First-principles data

gaseous Cr(CO)4(NCMe)⁺, quartet, cation of: (acetonitrile)tetracarbonylchromium
functional: ωB97X-D3(BJ)
remark: a ground state's spin is unsure
Hirshfeld charge on Cr: 0.34 e
q_Hirshfeld per CO ligand: 0.10 e
HPA charge on NCMe: 0.27 e
net Hirshfeld spin population at the Cr site: 2.66
ρ_spin per CO ligand (Hirshfeld): 0.06
Hirshfeld spin population of the NCMe ligand: 0.10